Computed values

- planar-constrained hexagonal h-GaN with 8.33% of the cations replaced by Lu, εxx = εyy = -1% referred to the wurtzite phase's (0001) plane, one SQS realization, Ga44Lu4N48: r2SCAN+rVV10 mean Bader charge of Ga 1.68 e, mean Bader charge of Lu 1.97 e, mean Bader charge of N -1.70 e
- zinc blende GaN with Er on 16.7% of the cation sites, stress-free, one quasi-random Ga40Er8N48 cell: r2SCAN+rVV10 mean Bader charge of Ga 1.63 e, mean Bader charge of Er 1.90 e, mean Bader charge of N -1.67 e
- germanium-doped wurtzite GaN (12.5% of the cation sites) with 4.17% compensating cation vacancies, cell and ions relaxed to zero stress, single Ga40Ge6N48 SQS cell: r2SCAN+rVV10 mean Bader charge of Ga 1.67 e, mean Bader charge of Ge 2.07 e, mean Bader charge of N -1.65 e
- amorphous GaZnO_x with Ga/Zn = 1/5 (atomic ratio): r2SCAN (remark: a learned potential made the glass) mean Bader charge of Ga 1.92 e, mean Bader charge of Zn 1.29 e, mean Bader charge of O -1.29 e
- Mg and Mo co-doped wurtzite GaN (12.5% and 4.17% of cation sites, respectively), cell and ions relaxed to zero stress, single Ga40Mg6Mo2N48 SQS cell: r2SCAN+rVV10 mean Bader charge of Ga 1.66 e, mean Bader charge of Mg 1.70 e, mean Bader charge of Mo 2.26 e, mean Bader charge of N -1.69 e
- wurtzite GaN with 16.7% La on the cation sublattice, cell and ions relaxed to zero stress, single Ga40La8N48 SQS cell: r2SCAN+rVV10 mean Bader charge of Ga 1.62 e, mean Bader charge of La 1.85 e, mean Bader charge of N -1.66 e
- rock salt GaN, stress-free: r2SCAN+rVV10 mean Bader charge of Ga 1.77 e, mean Bader charge of N -1.77 e
- rock salt GaN with Er on 33.3% of the cation sites, stress-free, one quasi-random Ga32Er16N48 cell: r2SCAN+rVV10 mean Bader charge of Ga 1.62 e, mean Bader charge of Er 1.96 e, mean Bader charge of N -1.73 e
- monoclinic (P21/c) ZrO2 with Ga on 6.25% of the cation sites and compensating vacancies on 1.56% of the O sites, clamped to the polar phase's (001) plane at -1% biaxial strain, in its own lowest orientation, one quasi-random Zr30Ga2O63 cell: r2SCAN+rVV10 mean Bader charge of Ga 2.00 e, mean Bader charge of Zr 2.68 e, mean Bader charge of O -1.34 e
- planar-constrained hexagonal h-GaN with 16.7% of the cations replaced by Y, εxx = εyy = -1% referred to the wurtzite phase's (0001) plane, one SQS realization, Ga40Y8N48: r2SCAN+rVV10 mean Bader charge of Ga 1.65 e, mean Bader charge of Y 2.00 e, mean Bader charge of N -1.71 e
- layered hexagonal (held flat) GaN with Y on 33.3% of the cation sites, clamped to the wurtzite phase's (0001) plane at +1% biaxial strain, one quasi-random Ga32Y16N48 cell: r2SCAN+rVV10 mean Bader charge of Ga 1.62 e, mean Bader charge of Y 1.98 e, mean Bader charge of N -1.74 e
- monoclinic (P21/c) Hf0.5Zr0.5O2 with Ga on 9.38% of the cation sites and V on 9.38% of the cation sites, stress-free, one quasi-random Hf13Zr13Ga3V3O64 cell: r2SCAN+rVV10 mean Bader charge of Ga 2.01 e, mean Bader charge of Hf 2.72 e, mean Bader charge of Zr 2.68 e, mean Bader charge of V 2.36 e, mean Bader charge of O -1.30 e
- wurtzite GaN with 33.3% In on the cation sublattice, (0001) film, biaxial strain ε = -2%, one quasi-random cation arrangement in a Ga32In16N48 cell: r2SCAN+rVV10 mean Bader charge of Ga 1.66 e, mean Bader charge of In 1.57 e, mean Bader charge of N -1.63 e
- Li and Si co-doped wurtzite GaN (12.5% and 25% of cation sites, respectively), cell and ions relaxed to zero stress, single Ga30Si12Li6N48 SQS cell: r2SCAN+rVV10 mean Bader charge of Ga 1.67 e, mean Bader charge of Li 0.87 e, mean Bader charge of Si 3.14 e, mean Bader charge of N -1.94 e
- sphalerite-type GaN with Ca and Ta occupying 4.17% and 2.08% of the cation sublattice, respectively, cell and ions relaxed to zero stress, single Ga45Ca2TaN48 SQS cell: r2SCAN+rVV10 mean Bader charge of Ga 1.65 e, mean Bader charge of Ta 2.50 e, mean Bader charge of Ca 1.43 e, mean Bader charge of N -1.65 e
- Mg and Nb co-doped wurtzite GaN (4.17% and 2.08% of cation sites, respectively), cell and ions relaxed to zero stress, single Ga45Mg2NbN48 SQS cell: r2SCAN+rVV10 mean Bader charge of Ga 1.66 e, mean Bader charge of Mg 1.70 e, mean Bader charge of Nb 2.38 e, mean Bader charge of N -1.68 e
- planar-constrained hexagonal h-GaN with 33.3% of the cations replaced by La, εxx = εyy = +3% referred to the wurtzite phase's (0001) plane, one SQS realization, Ga32La16N48: r2SCAN+rVV10 mean Bader charge of Ga 1.57 e, mean Bader charge of La 1.85 e, mean Bader charge of N -1.67 e
- t-phase HfO2 (P42/nmc) with 18.8% Ga (cation-site basis) and 4.69% compensating O vacancies (O-site basis), cell and ions relaxed to zero stress, single Hf26Ga6O61 SQS cell: r2SCAN+rVV10 (remark: the tetragonal cell is distorted, and is tetragonal only on average) mean Bader charge of Ga 2.00 e, mean Bader charge of Hf 2.72 e, mean Bader charge of O -1.36 e
- rock-salt GaN co-doped with 8.33 at.% Ca and 8.33 at.% Ti (cation basis), cell and ions relaxed to zero stress, single Ga40Ca4Ti4N48 SQS cell: r2SCAN+rVV10 mean Bader charge of Ga 1.72 e, mean Bader charge of Ti 2.10 e, mean Bader charge of Ca 1.43 e, mean Bader charge of N -1.73 e
- B-doped rocksalt Ga0.75Sc0.25N with 12.5% of the cation sites substituted, cell and ions relaxed to zero stress, single Ga30Sc12B6N48 SQS cell: r2SCAN+rVV10 mean Bader charge of Ga 1.70 e, mean Bader charge of Sc 1.93 e, mean Bader charge of B 2.24 e, mean Bader charge of N -1.82 e
- (Ca, Si) co-doped layered hexagonal GaN with 16.7% Ca and 16.7% Si on the cation sites, layers held flat, cell and ions relaxed to zero stress, single Ga32Ca8Si8N48 SQS cell: r2SCAN+rVV10 mean Bader charge of Ga 1.66 e, mean Bader charge of Ca 1.44 e, mean Bader charge of Si 3.10 e, mean Bader charge of N -1.86 e
- wurtzite GaN with 50% Sc on the cation sublattice, (0001) film, biaxial strain ε = +1%, one quasi-random cation arrangement in a Ga24Sc24N48 cell: r2SCAN+rVV10 mean Bader charge of Ga 1.63 e, mean Bader charge of Sc 1.89 e, mean Bader charge of N -1.76 e
- vacancy-compensated Ga-doped Pca2₁ Hf0.5Zr0.5O2, Ga on 6.25% of cation sites and vacancies on 1.56% of O sites, film constrained in plane to the (111) net of the polar phase, biaxially strained by 0%, own lowest-energy orientation, alloy modeled by one Hf15Zr15Ga2O63 SQS: r2SCAN+rVV10 mean Bader charge of Ga 2.01 e, mean Bader charge of Hf 2.73 e, mean Bader charge of Zr 2.69 e, mean Bader charge of O -1.35 e
- wurtzite GaN with 16.7% In on the cation sublattice, (0001) film, biaxial strain ε = 0%, one quasi-random cation arrangement in a Ga40In8N48 cell: r2SCAN+rVV10 mean Bader charge of Ga 1.66 e, mean Bader charge of In 1.57 e, mean Bader charge of N -1.65 e